the reaction cyclo[CCH(O)CH2CH2CCHCH2CH2]* + O* → cyclo[CCH(O)CH2CH2CCHCH2CH]* + OH* on Ru(0001) | harmonic transition-state theory on RPBE//rev-vdW-DF2 | log10 of the site-normalized forward rate constant in s⁻¹ at unit coverages, 200 °C: -0.6 | log10 of the site-normalized forward rate constant in s⁻¹ at unit coverages, 300 °C: 1.8 | log10 of the site-normalized forward rate constant in s⁻¹ at unit coverages, 400 °C: 3.5 | log10 of the reverse rate constant in s⁻¹ at 300 °C, per site at unit coverages: 4.8
Mo(110) surface reaction step MoOCl3(s) + AlH2(s) → AlH2Cl(s) + MoOCl2(s), with (s) denoting an adsorbed surface species | harmonic transition-state theory on rev-vdW-DF2 (remark: this method missed its lab check on barriers; only an estimate, as no saddle converged; further bonds break past the saddle) | log10 of the site-normalized forward rate constant in s⁻¹ at unit coverages, 200 °C: 1.7 | log10 of the site-normalized forward rate constant in s⁻¹ at unit coverages, 300 °C: 3.6 | log10 of the site-normalized forward rate constant in s⁻¹ at unit coverages, 400 °C: 4.8 | log10 of the reverse rate constant in s⁻¹ at 300 °C, per site at unit coverages: 2.3